Calculated properties

CCSD(T)//ωB97X-D3(BJ) predicts that the gas-phase dissociative ionization e⁻ + GeH(OMe) → GeH⁺ + OCH3 + 2 e⁻ (remark: not checked against measurements) has a thermodynamic energy threshold E$_{thr}$ at 0 K of 11.60 eV.

RPBE + defect scattering theory gives the $\mathrm{V_{Pd}}$ defect in Pd$_{2}$Al$_{3}$ in No. 164 (remark: not checked against measurements) an orientationally averaged specific residual resistivity (dilute limit) of 7.18 μΩ cm per at.%.

transition-state theory on optB88-vdW//r2SCAN+rVV10 gives the reaction AlCl3 → AlCl2* + Cl* at a full inhibitor layer of aniline (bound by aniline → C6H6N* + ½ H2; 1.9 per nm²) on Ru (0001), bare (1.57 nm² cell, gas at 10 Pa) (remark: not checked against measurements; an unconfirmed saddle; with estimated vibrations) an Arrhenius activation energy for reaction from the adsorbed state (250 °C) of 0.20 eV, a log10(k/s⁻¹) from the adsorbed state at 250 °C of 11.2, a log10 k$_{r}$ (reverse reaction, k$_{r}$ in s⁻¹) at 250 °C of 2.7 and a log10 of the reactive sticking probability at 250 °C of 0.0.

optB88-vdW on rev-vdW-DF2 geometries predicts that an ordered monolayer of the phosphonic acid C6H7O3P (R-PO(OH)2 → RPO3* + H2, R = phenyl) on bare (100) surface of TiN (3.74 molecules per nm², 1 per cell) (remark: this kind of calculation missed its lab check; such changes were mostly too negative; noisy by about 0.05 eV) has a work function change upon coating of 0.41 eV.

r²SCAN predicts that the $\mathrm{Sn_{Si}}$–$\mathrm{H_{i}}$ center in alpha-quartz silica (charge -1, C1 symmetry, atom: the defect's H, with 1 O as neighbours) has a H···O distance to the nearest acceptor that the O–H bond points toward of 1.54 angstrom, a R(O···O) to the nearest acceptor faced by the O–H group of 2.53 angstrom and an O-H···O angle to the nearest acceptor that the O-H bond points toward of 178 °.

r2SCAN on r2SCAN+rVV10 geometries predicts that a surface O atom (bonded to H and In, and to Al of the adsorbate; donating an H bond to O; 0.1 Å above the adsorbate-free surface's top heavy atom) beside the adsorbed product of the step O-AlCl2* + H2O → O-AlCl(OH)* + HCl (earlier: AlCl3 monomer binds at O-H and loses Cl as HCl) on amorphous InGaZnO4 with 6.9 OH per nm² (coverage 0.86 per nm²) (remark: one small patch, and a learned potential made the glass; the surface is metastable, as it has a lower form; the product may have lower forms) has an atoms-in-molecules (AIM) charge on O in the ground state of -1.44 e and an O Bader charge (core-hole state, incl. hole charge) of -0.86 e.

transition-state theory on PBEsol gives an isolated Rh adatom at an Ti-alloyed B-type step edge on Rh(111) (Ti in alternate edge sites) (remark: the same calculation in r2SCAN+rVV10 missed its lab check on barriers; the adatom is metastable, as it's lower once it enters or rearranges the surface; the added element's arrangement is assumed) a rate constant k(25 °C) per path for descent of the step by hopping of 0.084 s⁻¹, a rate constant k(100 °C) per path for descent of the step by hopping of 42 s⁻¹, a rate constant k(250 °C) per path for descent of the step by hopping of 50000 s⁻¹ and a rate constant k(400 °C) per path for descent of the step by hopping of 2.5e+06 s⁻¹.

rev-vdW-DF2//r2SCAN+rVV10 predicts that the reaction [C11H19O2]* + Hf(NMe2)4 → NMe2* + [C11H19O2]Hf(NMe2)3* (Hf(NMe2)4 = tetrakis(dimethylamido)hafnium) at a full inhibitor layer of 2,2,6,6-tetramethyl-3,5-heptanedione (enol) (bound by Hthd → C11H19O2* + ½ H2; 1.3 per nm²) on W (110), bare (1.48 nm² cell) (remark: not checked against measurements; from a constrained structure, not a true saddle) has a ΔE$_{TS}$ (vs. separated reactants) of 4.40 eV and a surface reaction barrier starting from the adsorbed state of 5.11 eV.

B2GP-PLYP-D3(BJ)//ωB97X-D3(BJ) gives the dissociation of SiCl$_{2}$(PH$_{3}$) into SiCl(PH$_{3}$) and Cl in the gas phase (remark: not checked against measurements) an energy required to break the bond at T = 0 K of 4.10 eV.

r2SCAN ΔSCF on r2SCAN+rVV10 geometries gives a Cl atom (in Cl3Hf; bonded to Hf) of the adsorbed product of the step N-H* + HfCl4 → N-HfCl3* + HCl on β-Si$_{3}$N$_{4}$(0001) surface with 6.0 NH$_{2}$ and 6.0 NH groups per nm² (coverage 0.67 per nm²) (remark: not checked against measurements; the product may have lower forms) a Cl 2p3/2 core-level shift (CLS) from the line of Cl bound to Hf in gas-phase HfCl$_{4}$ of -4.00 eV, an initial-state contribution to the Cl 2p3/2 core-level shift relative to Cl bonded to Hf in gas-phase HfCl$_{4}$ of -2.87 eV and a final-state term of ΔBE(Cl 2p3/2) vs. gas-phase HfCl$_{4}$ (reference Cl bonded to Hf) of -1.13 eV.

DD-RSH-CAM predicts that the $\mathrm{As_{Y}}$ defect in YAl$_{3}$N$_{4}$ in No. 8 (an ordered alloy) has a (+2/0) transition level above the valence band of 3.32 eV and a (+2/0) transition level below the conduction band of 0.95 eV.

r²SCAN gives a threefold-coordinated Ge atom with one dangling bond and three Ge neighbours, near the interface between Al$_{2}$O$_{3}$ and Ge(001) (0.6 Å into the Ge from interface 2, the lower (001) face of Ge against Al2O3, total charge 0, reaction: Ge• + H2O → Ge-OH + H) (remark: one path at one site in one model; the bonds that change differ from those named; the released atom ends up bonded, not free; the start is hardly a minimum; not checked against measurements) an energy of the reaction-path starting point relative to the neutral dangling bond and H$_{2}$O at infinite separation of -0.48 eV.

r2SCAN+SOC + Boltzmann transport with a constant mean free path predicts that SrNi$_{12}$B$_{6}$ in No. 166 (r2SCAN structure) (remark: not checked against measurements) has a three-axis average of the transverse orbital MR at a field-mean free path product of 100 T nm of 2.1 %, a three-axis average of the transverse orbital MR at a field-mean free path product of 1000 T nm of 46 %, an orbital magnetoresistance with field parallel to current (average of three axes, B times mean free path = 100 T nm) of 0.97 % and an orbital magnetoresistance with field parallel to current (average of three axes, B times mean free path = 1000 T nm) of 21 %.

ωB97M-V//ωB97X-D3(BJ) gives the gas-phase dissociative ionization e⁻ + ZnCl(OMe) → Zn(OMe) + Cl⁺ + 2 e⁻ (remark: not checked against measurements) a thermodynamic energy threshold E$_{thr}$ at 0 K of 17.47 eV.

RPBE on rescaled r2SCAN geometries predicts that a free-standing (0001) slab, 0.21 nm thick, of VSi$_{2}$ (vanadium disilicide) in No. 180 (1 atomic layer) (remark: not checked against measurements) has a formation energy per atom relative to the parent bulk crystal at 0 K of 1.395 eV per atom and an energy relative to bulk, normalised to the nominal surface area (T = 0 K) of 1.84 J/m².

PBE0-D3(BJ) gives gaseous [InCl2(OH)]2 a dipole moment μ of 0.03 D, an orbital energy of the HOMO of -9.28 eV, a calculated H-L gap of 6.55 eV, a zero-point vibrational energy (ZPVE) of 87.0 kJ/mol, a S°_298 of 494 J/(mol K) and a harmonic vibrational frequency of the most intense IR band of 463 cm⁻¹.

LC-ωPBE-D3(BJ)/SMD//B3LYP-D4 predicts that the aqueous oxidation of the Si-Si bond of SiH(OSiH3)2-SiH3 (a cluster model of silicon's native oxide) by peracetic acid (3 further explicit waters, etchant at 1 mol/L, multistep oxidation) (remark: this method missed its lab check) has a maximum Gibbs energy rise from the reactants or any minimum to a later transition state at 25 °C of 97.7 kJ/mol and a decadic logarithm of the Eyring–Polanyi rate per bond in s⁻¹ at 25 °C with etchant at 1 mol dm⁻³ of -4.3.

r²SCAN gives Pt (platinum) in No. 225 (in shear on (111) along [-1-12], other stresses relaxed) (remark: this method missed its lab check; a lower, probably false magnetic state was set aside; sensitive to the electronic smearing; in r2SCAN an instability sets in before the peak) an ideal shear strength (ISS) taken as the first peak in true stress of 4.05 GPa and a theoretical strength as a fraction of the shear modulus (τ$_{th}$/μ) of 0.089.

DLPNO-CCSD(T)/CBS//B3LYP-D4 plus ωB97M-V/SMD solvation gives the aqueous oxidation of the Ge-Si bond of GeH2(SiH3)-SiH3 (a cluster model of SiGe) by H2O2 (3 further explicit waters, etchant at 1 mol/L, multistep oxidation) (remark: this method missed its lab check; the change with temperature is unreliable; ωB97M-V's barriers for Ge and SiGe are far above those from measured etch rates) a decadic logarithm of the Eyring–Polanyi rate per bond in s⁻¹ at 80 °C with etchant at 1 mol dm⁻³ of -8.6.

ωB97M-V/C-PCM//B3LYP-D4 gives the aqueous HO$_{2}$⁻ etch step that breaks the Ta-O bond of the Ta$_{2}$O$_{5}$ model cluster TaO(OH)$_{2}$-OTaO(OH)$_{2}$ but not the etchant's O-O bond (3 further explicit waters, etchant at 1 mol/L, a path on which the metal first binds the new group) (remark: this method missed its lab check; the change with temperature is unreliable; rough, as its top isn't a saddle; the metal has fewer neighbors than in many solids, so may react far more easily than its film; the metal may hold too few waters; ωB97M-V's barriers on metals are below measured ones; forms with a further bridge, which can be much lower, were left out) a decadic logarithm of the Eyring–Polanyi rate per bond in s⁻¹ at 80 °C with etchant at 1 mol dm⁻³ of 2.4.

PBE0-D3(BJ)/SMD//B3LYP-D4 gives the aqueous cleavage of the Ta-O bond of TaO(OH)2-OTaO(OH)2 (a cluster model of Ta2O5) by HF2⁻ (3 further explicit waters, etchant at 1 mol/L, a path on which the metal first binds the new group) (remark: this method missed its lab check; includes the metal's uptake of water; the metal may hold too few waters; forms with a further bridge, which can be much lower, were left out) a ΔG of INT3 vs. separated reactants (bond intact, new ligand other than H2O on the metal, 25 °C) of -100.6 kJ/mol and a product-complex free energy at 25 °C, referenced to the free reactants of -79.7 kJ/mol.

rev-vdW-DF2 gives the reaction Al(iPr-amd)Cl2* → Al(iPr-amd)Cl* + Cl* on Al/Co-terminated CoAl(110) (iPr-amd: N,N'-diisopropylacetamidinate) an aluminum-chlorine distance in the activated complex (bond being broken) of 3.01 angstrom, a modulus of the imaginary harmonic frequency of the transition structure on a rigid slab of 83 cm⁻¹, a net QTAIM charge on the adsorbate in the transition state of -0.38 e and a ZPE(TS) − ZPE(reactant state) of 0.00 eV.

r²SCAN predicts that an In atom (neighbours O at 2.09, 2.13, 2.16 and 2.20 Å; nearest metal Ga at 3.25 Å; 1.96 Å from the defect) with the most spin in its sphere at an O vacancy (charge +1; the missing O was bonded to 1 In and 2 Ga; nearest metals Ga at 1.8 Å, In at 2.0 Å, Ga at 2.5 Å, Ga at 3.4 Å and Ga at 3.5 Å) in amorphous In-Ga oxide (In:Ga = 1:5) (remark: a learned potential made the glass) has a spin-up minus spin-down s-electron count in the atomic PAW sphere of 0.121 electrons, a l = 1 projected spin population in the atom's PAW augmentation sphere of 0.061 electrons and a d-orbital spin population in the atom's PAW sphere of 0.010 electrons.

ωB97M-V with measured sublimation enthalpies and rev-vdW-DF2's formation energy of the solid predicts that the reaction Co(CO)4(g) + 4 SiH3Cl(g) → CoSi2(s) + 2 SiCl2(g) + 4 CO(g) + 6 H2(g) (remark: this method missed its lab check) has a ΔH_298K for the reaction of 1.07 eV.

r²SCAN gives the $\mathrm{Sr_{Hf}}$ defect in baddeleyite-type hafnium oxide (net spin 2 μB at charge +2 and 1 μB at charge +1, in a metastable form at charge +1) (remark: one charge would lose its carrier to a band; the host itself traps this carrier about as well; this method missed its lab check) a (+2/+1) double donor level above the valence band of -0.12 eV and a (+2/+1) double donor level below the conduction band of 4.70 eV.

transition-state theory on r2SCAN+rVV10 gives the reaction Si-H + HF → Si-F + H2 of one molecule with one Si-H bond in hydrogenated amorphous silicon carbonitride (SiCN:H) with 39% H (modelled as Si36N22C28H54) (at one 1.5 Å bond picked as typical, with the attacked Si bonded to 1 H, 1 N and 2 C, and the leaving H to 1 Si) (remark: not checked against measurements; the glass is a bond-switching model; no tunnelling or back reaction) a log10 of the attempt frequency in s⁻¹ at 25 °C, including the zero-point energy factor of 14.0, a log10 rate coefficient (s⁻¹, molecule already at the bond, 400 °C) of 2.7, a log₁₀ of the pseudo-first-order rate constant per bond in s⁻¹, in equilibrium with gas at 1 bar and 400 °C of -1.9, a log10 of the attempt frequency in s⁻¹ at 400 °C, including the zero-point energy factor of 13.4, a log10 rate coefficient (s⁻¹, molecule already at the bond, 900 °C) of 7.2 and a log₁₀ of the pseudo-first-order rate constant per bond in s⁻¹, in equilibrium with gas at 1 bar and 900 °C of 1.5.

r²SCAN gives 0.463 at.% Sn-substituted Ge (Fd-3m, impurity density 2.0×10²⁰ cm⁻³) (periodic array of neutral dopants, at the undoped r2SCAN lattice, no spin-orbit coupling, conduction band edge taken at L) (remark: not checked against measurements) an rms electron–impurity matrix element times supercell volume at momentum transfer 1.11 Å⁻¹, 0.03 eV from the band edge of 35 eV Å³.

GGA-PBEsol predicts that the $\mathrm{Co_{C}}$ defect in zinc blende silicon carbide (charge +1, Co relaxed off the site, like an interstitial beside a vacancy) (remark: from a small supercell, whose images affect the defect strongly; rough, as a distortion around the defect is nearly unstable) has a Co–C stretching force constant for the 3 nearest C atoms among the neighbors of Co and of its initial site of 5.1 eV/Å², a Co–Si stretching force constant for the 3 nearest Si atoms among the neighbors of Co and of its initial site of 10.6 eV/Å², a stretching constant k(Co–Si) for the 4th–6th nearest Si among atoms neighboring Co or its starting site of 1.6 eV/Å² and a radial force constant for the 7th shortest Co–Si contact (counting Si atoms neighbouring Co or its unrelaxed site) of -2.7 eV/Å².

LAK on r2SCAN geometries gives an O atom (bonded to 3 Ga; 3.53 Å from the defect) at interstitial H (charge -1; as H on metal; nearest metals Ga at 1.6 Å, Ga at 2.0 Å, Ga at 2.7 Å, Ga at 2.8 Å and Ga at 3.2 Å) in amorphous-phase Ga$_{2}$O$_{3}$ (remark: such values missed their lab check; a learned potential made the glass; usually not the lowest form at this charge) a ¹⁷O quadrupole coupling C_Q (eQV_zz/h) of 5.10 MHz.

r2SCAN+rVV10//rev-vdW-DF2 gives the reaction cyclo[C(CHCH3)CHCHCHCHCH]* → cyclo[C(CHCH2)CHCHCHCHCH]* + H* on Mo(111) (remark: the same calculation in rev-vdW-DF2 missed its lab check) an activation energy from the adsorbed reactant of 0.42 eV.

r2SCAN + transition-state theory gives H at an interstitial site in amorphous In-Zn oxide (In:Zn = 1:2 at. ratio) (156-atom sample no. 5) (remark: a learned potential made the glass; the activation energy is too high, to judge by measurements) a diffusion activation energy of the defect (charge state +1, 100–400 °C) of 1.32 eV and a log₁₀(D₀ / cm² s⁻¹) for charge state +1, 100–400 °C of -0.4.

RPBE//rev-vdW-DF2 gives the elementary step CH$_{3}$CH$_{2}$CH$_{2}$CH$_{3}$* + * → CH$_{3}$CH$_{2}$CH$_{2}$CH$_{2}$* + H* on C54-TiSi$_{2}$(111) with Si termination (remark: the reactant is unbound in this method, so this means little) an activation energy from the adsorbed reactant of 1.79 eV.